[WC] monoclinic AuSnBi (space group C2): N(E) within ~0.2 eV of EF = 0.461 states/eV per atom
[TM] hexagonal CoPtFe6 (space group P-6m2) (remark: not the ground state): N(E) within ~0.2 eV of EF = 0.867 states/eV per atom, degree of spin polarisation around EF = -65.01 %, largest local magnetic moment (spin contribution) = 2.748 Bohr magnetons
[r2SCAN+rVV10] triclinic MnTe5F (space group P-1): N(E) within ~0.2 eV of EF = 0.296 states/eV per atom, degree of spin polarisation around EF = 43.64 %, largest local magnetic moment (spin contribution) = 4.267 Bohr magnetons
[WC] tetragonal LiFeO2 (space group I4_1/amd): N(E) within ~0.2 eV of EF = 0.659 states/eV per atom, degree of spin polarisation around EF = -50.84 %, largest local magnetic moment (spin contribution) = 2.543 Bohr magnetons [expt.: ordered moment 4.5 μB (tetragonal, for Fe, 77 K)]
[HSE12s] rhombohedral SrIn (space group R-3m), started as R-3m: N(E) within ~0.2 eV of EF = 0.260 states/eV per atom, mean carrier speed at the Fermi energy = 3.181 10⁵ m/s, VRH shear modulus G = 14.93 GPa, VRH Young's modulus = 36.39 GPa, C11 = 46.95 GPa, C12 = 19.64 GPa
[PBEsol] tetragonal Ba2CoCuN (space group P4/mmm), on the lattice of Ba2CoAuN: N(E) within ~0.2 eV of EF = 0.472 states/eV per atom, VRH shear modulus G = 29.59 GPa, VRH Young's modulus = 75.91 GPa, C11 = 101.5 GPa, C12 = 23.27 GPa, C13 = 16.77 GPa
[HSE12s+SOC] orthorhombic WOs3 (space group Pmmn): N(E) within ~0.2 eV of EF = 0.698 states/eV per atom
[PBEsol] VMoN2 (space group Pmm2): N(E) within ~0.2 eV of EF = 0.465 states/eV per atom, mean carrier speed at the Fermi energy = 3.985 10⁵ m/s